Computed values

BH4Na (space group No. 36)
functional: DFT (PBE)
formation energy: -0.32 eV atom⁻¹
experiment: BH4Na (Fm-3m): formation enthalpy = -188.6 kJ/mol, or -0.3258 eV/atom (298 K)

NaBeTiCl7 (space group P-1), no spin
functional: r2SCAN+U
formation energy: -1.75 eV atom⁻¹

cobalt rhodium hydride (Co4RhH) (space group No. 87)
functional: r2SCAN meta-GGA
formation energy: 0.06 eV atom⁻¹

cobalt manganese iron oxide (CoMnFe2O6) (space group No. 146)
functional: r2SCAN+U
formation energy: -1.66 eV atom⁻¹

lithium zinc aluminum sulfide (LiZn2AlS4) (space group No. 121)
functional: r2SCAN meta-GGA
formation energy: -1.22 eV atom⁻¹

magnesium zinc arsenide (Mg5ZnAs4) (space group No. 5)
functional: r2SCAN+rVV10
formation energy: -0.61 eV atom⁻¹

Zr3AlN (space group Cmcm)
functional: r2SCAN+rVV10
formation energy: -1.12 eV atom⁻¹

C2Cl2Cr4S (space group No. 194)
functional: r2SCAN+rVV10
formation energy: -0.70 eV atom⁻¹

LaReSi (space group P4/nmm)
functional: DFT (PBE)
formation energy: -0.41 eV atom⁻¹

barium copper thorium selenide (BaCu2ThSe4) (space group No. 12)
functional: r2SCAN+rVV10
formation energy: -1.45 eV atom⁻¹

HfS2Te3Zr2 (space group No. 166)
functional: r2SCAN meta-GGA
formation energy: -1.34 eV atom⁻¹

calcium iridium oxide (Ca5Ir3O12) (space group No. 189)
functional: DFT (PBE)
formation energy: -1.94 eV atom⁻¹

potassium technetium silver hydride (KTcAgH9) (space group No. 187)
functional: r2SCAN meta-GGA
formation energy: -0.10 eV atom⁻¹

BrCl8Cu (space group No. 2)
functional: DFT (PBE)
formation energy: -0.15 eV atom⁻¹

potassium nickel lead sulfide (KNi3PbS2) (space group No. 166)
functional: r2SCAN+rVV10
formation energy: -0.49 eV atom⁻¹

CsH3Li2O3 (space group No. 11)
functional: r2SCAN meta-GGA
formation energy: -1.58 eV atom⁻¹

indium fluoride (InF3) (space group No. 167)
functional: DFT (PBE)
formation energy: -2.49 eV atom⁻¹
experiment: formation enthalpy = -1189.9 kJ/mol (298 K)

calcium lead iodide (Ca2PbI6) (space group No. 164)
functional: r2SCAN+rVV10
formation energy: -1.48 eV atom⁻¹

Zr3Ti2Sn3C (space group P63/mcm)
functional: DFT (PBEsol)
formation energy: -0.75 eV atom⁻¹

lanthanum molybdenum nitride (LaMoN3) (space group No. 167), spin-paired calculation
functional: r2SCAN meta-GGA
formation energy: -1.02 eV atom⁻¹

manganese iron arsenide (MnFeAs2) (space group No. 12)
functional: r2SCAN meta-GGA
formation energy: -0.23 eV atom⁻¹

BaMg4Ge2 (space group P42/mnm)
functional: DFT (PBE)
formation energy: -0.34 eV atom⁻¹

cesium tin arsenide (CsSnAs) (space group No. 215)
functional: r2SCAN+rVV10
formation energy: -0.42 eV atom⁻¹

CsAu intermetallic (space group No. 216)
functional: DFT (PBE)
formation energy: -0.23 eV atom⁻¹